Computed values

When the etch step (*Si)2(*SiH)SiH + Br2(g) → (*Si)2SiHBr + *SiHBr (Br2 breaking the Si-Si dimer bond) on silicon (100)-(2×1) with a single hydrogen on each dimer atom (periodic surface cell, 1.18 nm² in area) is calculated with RPBE//r2SCAN+rVV10 (remark: not checked against measurements), the E_ads before reaction (negative = bound) is 0.08 eV and the reaction energy ΔEr from the isolated reactants to the product is -1.73 eV.